| Compound | Symmetry | System | Theory | Remark | Result |
|---|---|---|---|---|---|
| tetragonal IrRh2Ti | #123 | - | DFT (PBEsol) | - | N(E) within ~0.4 eV of EF 0.832 states/eV per atom; enthalpy of mixing ΔH_mix from the Pm-3m end members TiIr3 and TiRh3 -2.120 meV per atom |
| orthorhombic CoCuPtTi | #47 | Zn_{Pt}, 1-in-8 replacement | HSE03 | - | N(E) within ~0.4 eV of EF 0.427 states/eV per atom |
| orthorhombic AsBiSe | #62 | - | DFT (r2SCAN) | - | N(E) within ~0.4 eV of EF 0.078 states/eV per atom |
| SrMg2PtGe | I4mm | neutral Pt interstitial, 25-atom cell | r²SCAN-L | - | N(E) within ~0.4 eV of EF 0.437 states/eV per atom |
| rhombohedral La8NP3Te4 | #166 | neutral V_{Te} (site 2 of 2), simulation box of 32 atoms | DFT (r2SCAN) | - | N(E) within ~0.4 eV of EF 0.473 states/eV per atom |
| monoclinic BrCl5Ta2Zn | #8 | - | DFT (LDA) | doubtful: the average over energy may be far from the value at the Fermi level itself, and can even change the other way | N(E) within ~0.4 eV of EF 0.253 states/eV per atom |
| rhombohedral Ag2Ba4Ga | #166 | neutral V_{Ba} (13-fold site), simulation box of 28 atoms | hybrid DFT (HSE06) | - | N(E) within ~0.4 eV of EF 0.720 states/eV per atom |
| MgY3Ni8 | Cm | neutral Y vacancy (next to 3 Mg, 12 Ni and 1 Y), 36-atom cell | BEEF-vdW | - | N(E) within ~0.4 eV of EF 0.881 states/eV per atom |
| monoclinic PdS6Ta2 | #12 | C_{S} (site 3 of 3), 1-in-18 replacement | r²SCAN+rVV10 | - | N(E) within ~0.4 eV of EF 0.205 states/eV per atom |
| tetragonal Au7Ba2Sn | #115 | Ge_{Sn}, 1-in-4 replacement | DFT (PBEsol) | doubtful: it relaxed to a cell whose proportions differ from the given one's by over 8% | N(E) within ~0.4 eV of EF 0.365 states/eV per atom |
| orthorhombic MnTiV2 | #71 | - | DFT (PBEsol) | - | N(E) within ~0.4 eV of EF 1.028 states/eV per atom; polycrystalline shear modulus in the Voigt-Reuss-Hill approximation 54.92 GPa; isotropic Young's modulus in the Voigt–Reuss–Hill (VRH) scheme 150.7 GPa; Poisson's ratio (Hill) 0.372; longitudinal sound speed in the polycrystalline material 6.387 km s⁻¹; vt (polycrystal) 2.882 km s⁻¹ |
| CrAl7 | Fm-3m | - | DFT (PBEsol) | - | N(E) within ~0.4 eV of EF 0.515 states/eV per atom; spin polarization near EF -2.60 %; largest local spin magnetic moment μ_spin 2.751 μB |
| orthorhombic Ba2InPd4Sn3 | #21 | Au_{Pd} (site 2 of 3), 1-in-12 replacement | DFT (PBEsol) | - | N(E) within ~0.4 eV of EF 0.586 states/eV per atom |
| cubic Fe4MoTa | #216 | - | mBEEF | - | N(E) within ~0.4 eV of EF 0.942 states/eV per atom; spin polarization near EF 3.17 %; largest local spin magnetic moment μ_spin 2.418 μB |
| trigonal N2PU2 | #164 | As_{P}, 1-in-6 replacement | DFT (r2SCAN) | - | N(E) within ~0.4 eV of EF 0.867 states/eV per atom; spin polarization near EF 84.32 %; M_tot per cell 18 μB; largest local spin magnetic moment μ_spin 1.532 μB |
| monoclinic As4Ca3Pd2 | #12 | neutral V_{As} (next to 2 As and 1 Pd), simulation box of 36 atoms | r²SCAN+SOC | - | N(E) within ~0.4 eV of EF 0.317 states/eV per atom |
| tetragonal As3Ca2La4N2 | #139 | - | r²SCAN+rVV10 | - | N(E) within ~0.4 eV of EF 0.222 states/eV per atom |
| monoclinic CoMn2Mo2V | #12 | - | LDA (VWN) | - | N(E) within ~0.4 eV of EF 1.239 states/eV per atom |
| trigonal S3Se3Sn2Ta | #156 | Br_{Se} (site 1 of 3), dopant: Br, 8.33% | r²SCAN+rVV10 | - | N(E) within ~0.4 eV of EF 0.329 states/eV per atom |
| cubic AlCaF6 | #225 | - | DFT (PBEsol) | - | N(E) within ~0.4 eV of EF 1.058 states/eV per atom |
| cubic Nb3Rh | #225 | neutral Nb_{Rh}, simulation box of 32 atoms | hybrid DFT (HSE06) | - | N(E) within ~0.4 eV of EF 0.485 states/eV per atom |
| TiHf4NbC6 | P3m1 | neutral C interstitial, 48-atom cell | DFT (r2SCAN) | - | N(E) within ~0.4 eV of EF 0.198 states/eV per atom |
| tetragonal Ca2NPdRh | #123 | neutral Pd_{Ca}, simulation box of 40 atoms | DFT (PBEsol) | - | N(E) within ~0.4 eV of EF 0.447 states/eV per atom |
| orthorhombic NbPdSi | #62 | Ag_{Pd}, 1-in-8 replacement | DFT (PBEsol) | - | N(E) within ~0.4 eV of EF 0.552 states/eV per atom |